{"formula": "diffusion of the pair of substitutional C and a vacancy on Si sites along the (011) twin boundary in MnP-type NiSi", "xc": "RPBE", "remark": "not checked against measurements", "segregation energy from the same defect in bulk NiSi (negative if bound) [eV]": -0.65}